DFT results

- Zn6S5Se (No. 156), -2% biaxial strain in the (0001) plane: DFT-PBEsol hole mass (harmonic mean over directions) 0.397 m_e, energy relative to the unstrained cell 8.888 meV/atom, mean in-plane stress, positive in tension -3.255 GPa
- WRu2 (No. 227): rSCAN (remark: doubtful: it includes the strain energy of another functional's geometry) energy of formation 0.40 eV/atom
- SnGe4Si (No. 44), -2% biaxial strain in the (001) plane: DFT-PBEsol (remark: doubtful) energy relative to the unstrained cell 7.378 meV/atom
- Cd3Zn3SSe5 (No. 156): optB88-vdW mean electron mass 0.07 m_e